DFT results

According to DFT (r2SCAN), a free-standing [001] nanowire (d = 1.32 nm) of ZrSi₂ (Cmcm) (30 atoms per repeat, as Zr10Si20) has a density of states at the Fermi level of 0.253 states/(eV atom).
At the harmonic transition-state theory on optB88-vdW//rev-vdW-DF2 level, the bond-breaking step HCOOH* → CHOH* + oxygen adatom on molybdenum (321) with a preadsorbed CH₂CHCH₂ density of 2.7 nm⁻² (1.11 nm² cell) (remark: the same calculation in rev-vdW-DF2 missed its lab check on clean surfaces' barriers) shows a log10 of the forward rate constant in s⁻¹ (200 °C) of 11.3, a log10 of the forward rate constant in s⁻¹ (300 °C) of 11.6, a log10 of the forward rate constant in s⁻¹ (400 °C) of 11.8 and a log10 of the backward rate constant in s⁻¹ (300 °C, per site at unit coverages) of 2.5.
According to hybrid DFT (HSE06), the oxygen interstitial (O_i) in the vicinity of the bixbyite In₂O₃(001)–amorphous Al₂O₃ interface (2.7 Å into the amorphous Al2O3 from interface 2, bonded to 1 Al + 1 In + 1 O at charge +2, bonded to 2 Al + 2 In at charge -2) (remark: one site in one model; one charge is only metastable; includes a wider rearrangement of the stack; the defect moves or rebonds away from this site; not converged with the cell's size; its depth differs with its charge; this method missed its lab check) has a transition level above valence band of bixbyite In2O3 (0/-2) of 2.62 eV, a transition level below conduction band of bixbyite In2O3 (0/-2) of -0.02 eV, a transition level above valence band of amorphous Al2O3 (0/-2) of 2.27 eV and a transition level below conduction band of amorphous Al2O3 (0/-2) of 3.17 eV.
At the hybrid DFT (HSE06) level, Mn(Ga)–As(N) in GaN (charge +2, spin 1, about C3v symmetry, nucleus: N with 1 Mn at 1.81 Å and 3 Ga at 2.01 to 2.03 Å, 1.81 Å from the atom with the most spin, mean of 3 alike) shows an isotropic ¹⁴N hyperfine coupling a of -4.56 MHz, an axial ¹⁴N hyperfine coupling b (A∥ = a + 2b) of -2.70 MHz, a quadrupole coupling eQVzz/h of ¹⁴N of 0.78 MHz, a field-gradient asymmetry η of 0.76, a net spin on the atom (in its Voronoi cell) of -0.094 electrons and a net s spin on the atom (in its PAW sphere) of -0.005 electrons.
At the hybrid DFT (HSE06) level, a V_O–2H complex near the o-Hf₀.₅Zr₀.₅O₂(100)/a-Al₂O₃ interface (0.0 Å into the amorphous Al2O3 from interface 1) (remark: one site in one model; this method missed its lab check) shows an isotropic Zr-91 hyperfine coupling of the atom with the most spin (charge state +1) of 0.5 MHz.
At the DD-PBE0 on HSE06 geometries level, Y(Zr)–La(Hf) in ZrHfO₄ (Pc) (polar orthorhombic phase, Hf and Zr in alternate (001) planes, charge -1, spin 1/2, about C1 symmetry, nucleus: Hf with 7 O at 2.07 to 2.20 Å, 2.13 Å from the atom with the most spin) (remark: this charge is never the stable one; the defect's images may have set the spin's place) shows a net spin on the atom (in its Voronoi cell) of -0.007 electrons.
At the r2SCAN+rVV10 level, the band of the bend of OH bonded to two Hf (the highest in wavenumber of 5 such; one mode per cell) at the reacting site before the step O-H* + RuCp2 → O-Ru(C5H5)* + CpH on hydroxylated monoclinic HfO2(-111), with 2.3 terminal OH and 2.3 bridging OH per nm² (1.3 nm² cell) (remark: such values missed their lab check in r2SCAN+rVV10) shows a harmonic wavenumber of 1083 cm-1 and a harmonic wavenumber with D in place of H of 786 cm-1.
At the rev-vdW-DF2//r2SCAN+rVV10 level, the reaction Ge-H* + SiH(NMe2)3 → Ge-SiH(NMe2)2* + HNMe2 (ligand exchange on a hydrogen-ended surface) on germanium (100)-(2×1) surface, dimer dangling bonds each saturated by one H (1.28 nm² cell) (remark: not checked against measurements; includes a rearrangement after desorption) shows a desorption energy of the gaseous product of -0.10 eV.
According to PBEsol on r2SCAN geometries, rhodium diffusing by the vacancy mechanism in Ni₂Si (Pnma) (on Ni's site, paired with a vacancy of Ni, axes b < a < c) (remark: not checked against measurements) has a solute-vacancy binding energy (positive if they attract) of 0.05 eV.
At the DFT (r2SCAN) level, a single interstitial La atom in a-HfSiO₄ (Fermi level at mid-gap) (remark: not checked against measurements; a learned potential made the glass) shows a most stable charge state of 3 e.
At the HSE06 (relaxed in HSE06) level, substitutional N on the O site in amorphous Ga-Zn-O (Ga:Zn = 5:1) (at an O site originally bonded to Ga at 1.81 Å, Ga at 1.92 Å, Zn at 2.02 Å) (remark: a learned potential made the glass; not checked against measurements, and a related check on crystals missed; one site in one model) shows a transition level below conduction band (+1/0) of 1.56 eV, a transition level below conduction band (0/-1) of 1.54 eV, a transition level above valence band (+1/-1) of 1.86 eV, a transition level above valence band (+1/0) of 1.85 eV and a transition level above valence band (0/-1) of 1.86 eV.
At the r2SCAN on HSE06 geometries level, B on Ga's site next to a vacancy of As in zinc-blende GaAs (F-43m) (charge 0, spin 1/2, about Cs symmetry, nucleus: Ga with 4 As at 2.45 to 2.49 Å, 3.92 Å from the atom with the most spin, mean of 2 alike) (remark: this charge is never the stable one; the isotropic part lacks core polarization; in a test radical the isotropic part was over 25% off the all-electron value) shows an isotropic ⁶⁹Ga hyperfine coupling a of 52.7 MHz and an axial ⁶⁹Ga hyperfine coupling b (A∥ = a + 2b) of 1.39 MHz.
At the PBEsol ΔSCF on HSE06 geometries level, an As atom (bonded to 1 Al at 2.43 Å and 3 Ga at 2.45 to 2.48 Å; 4.1 Å from the defect's centre; 4.9 Å into the Al0.25Ga0.75As from the interface) at Ga on As's site (charge -1; spin moment 1 μB; 4.9 Å into the Al0.25Ga0.75As from the interface) in a stack of pseudomorphic Al₀.₂₅Ga₀.₇₅As layer on a GaAs(001) substrate (remark: atoms' shifts narrowly missed their lab check; one small model of the interface; the alloy is an ordered stand-in; not converged with the cell's size) shows an initial-state part of the As 3d shift (relative to the same atom without the defect) of -0.30 eV and a final-state (screening) part of the As 3d shift (relative to the same atom without the defect) of -0.01 eV.
According to DD-RSH-CAM, an Er-for-B substitution in cubic BAs (F-43m) (remark: not converged with the cell's size) has a zero phonon line (electron capture at charge +1) of 1.15 eV, a relaxation energy (electron capture at charge +1) of 0.27 eV, a mean phonon energy (electron capture at charge +1) of 27 meV, a classical barrier to nonradiative capture (electron capture at charge +1) of 0.72 eV, an emission peak if radiative (electron capture at charge +1) of 0.88 eV and an emission width at 300 K (electron capture at charge +1) of 0.29 eV.
At the RPBE level, a 5-atom Zn cluster on θ-TaN(0001), with a full layer of NH in the places of the next N (lowest form found, unreacted with the surface) (remark: the same calculation in r2SCAN+rVV10 missed its lab check; a larger cell may hold a lower, longer shape; an idealized termination) shows a binding energy per atom against isolated adatoms (positive if bound) of 0.06 eV, an energy to detach one atom as an isolated adatom of -0.17 eV, an energy per atom relative to the bulk metal of 0.68 eV and a binding energy per atom against free atoms (positive if bound) of 0.06 eV.
According to RPBE//rev-vdW-DF2, the reaction Rh(acac)(cod)* → Rh(acac)* + cod* on Rh(111) precovered with 7.6 O per nm² (1.57 nm² cell, acac: acetylacetonate, cod: 1,5-cyclooctadiene) (remark: the layer has a lower arrangement that the search missed; the layer rearranges into a higher form than its reference, and a lower one may exist; the search may have missed a lower arrangement of the layer; the clean surface's value is doubtful; only an estimate, as no saddle converged) has an energy of the transition state less that on the clean surface, both relative to the gas of -0.30 eV.